First-principles data

formula  method  Cl–H bond distance in the adsorbate [Å]
adsorbed HCl on the Al-terminated ZrAl₃(110) slab in the D0₂₃ structure  rev-vdW-DF2  1.32